crystal  space group  system  method  remark  result
Y6PdNi  Pmc21  Ti substituting for Y (site 2 of 4), 1 in 24  vdW-DF  doubtful: it includes the strain energy of another functional's geometry  substitution energy 1.14 eV
CoFeAs  P$\bar{6}$2m  Ru dopant on a Fe site, 1-in-9 replacement  AM05  -  density of states within about 0.4 eV of the Fermi level 0.869 states/eV per atom; spin polarisation near the Fermi level -55.21 %; net spin moment of the cell 19.15 μB; largest spin moment on one atom 2.134 μB
LaZr2CrN4  P21/m  -  DFT-HSE06  -  density of states within about 0.4 eV of the Fermi level 0.295 states/eV per atom
ordered In$_{0.5}$Ga$_{0.5}$F$_{3}$  R$\bar{3}$  -  DFT-HSE06  -  computed smallest direct gap 6.909 eV